Computed values

hydroxylated wurtzite ZnO(0001), with 5.6 bridging OH per nm², reaction OH* + EtSH → SEt* + H2O (surface group's replacement), 1.08 nm² cell
functional: r2SCAN+rVV10
remark: the polar slab has an unscreened field; the saddle covers only a later part of the step
Zn-S distance at the transition state (a bond that the reaction forms): 2.46 Å
H-O distance at the transition state (a bond that the reaction forms, shorter of two): 0.97 Å
H-O distance at the transition state (a bond that the reaction forms, longer of two): 1.18 Å
S-H distance at the transition state (a bond that the reaction breaks): 2.46 Å
O-H distance at the transition state (a bond that the reaction breaks): 1.25 Å
Zn-O distance at the transition state (a bond that the reaction breaks, shortest of 3): 1.98 Å